First-principles data

PBE+D4 gives CdZn₅O₆ [P31m, no. 157] (cell parameters taken from MgZn₅O₆) a calculated minimum direct energy gap of 0.483 eV. SevenNet-l3i5 (machine-learned potential) predicts that rock salt TiC [Fm3̄m, no. 225] has an incompressibility of 227 GPa. When it is measured, the bulk modulus is 241 GPa (single crystal, 298 K). rev-vdW-DF2 gives YGe₂SbTe₅ [P3m1, no. 156] (ε_[0001] = +2.4%, uniaxial) a calculated band gap of 0.58 eV. GFN1-xTB (tight binding) predicts that WMoSSe₃ [P3m1, no. 156] (ε_[112̄0] = +1%, uniaxial) has a hole eff. mass (directional harmonic avg.) of 0.688 mₑ, a strain energy per atom of 0.870 meV atom⁻¹ and a uniaxial normal stress (compression negative) of 1.484 GPa. PBE gives a 2D sheet of PbO (uniaxial strain of +6% in the sheet plane, transverse to the shortest primitive vector, no Poisson relaxation) a conduction band minimum below the vacuum level of 2.23 eV. PBE predicts that CsRbLi4Cl6 [C2/m] has a V/N of 24.5 Å3/atom. PBEsol predicts that high quartz (SiO₂) (-1% equibiaxial strain in (0001)) (remark: doubtful) has a hole eff. mass (directional harmonic avg.) of 2.357 mₑ. PBE+D3(BJ) gives BiIn₂SbTe₆ [R3m, no. 160] (-1% equibiaxial strain in (001)) a unit-cell parameter a of 4.268 Å, a c of 59.37 Å, a theoretical density of 7.055 g/cc, a mean NN distance of 2.986 Å, a minimum distance from In to its nearest neighbors of 2.900 Å and a longest In bond length in the first coordination shell of 3.104 Å.